Calculations on ZrF4·3H2O (P2_1/c) with r2SCAN+rVV10 yield a formation energy from the elements of -2.2 eV per atom. Measurements on ZrF4(H2O)3 (phase not stated) find a formation enthalpy of -674.6 kcal/mol (solution calorimetry). With r2SCAN+rVV10, we obtain for CsOH·3H2O (P2_1/c) a shear modulus of 5.1 GPa, a modulus of elasticity in tension of 14.1 GPa, a negative ratio of transverse to axial strain of 0.39, a density ρ of 2.78 g/cm3, a bulk modulus B of 20.4 GPa and a universal anisotropic index of 1.2.